Computed values

1. La2OSe2 [Cmc21], (100) surface, 8.3 Å film: GGA-PBEsol E_vac − E_CBM 2.67 eV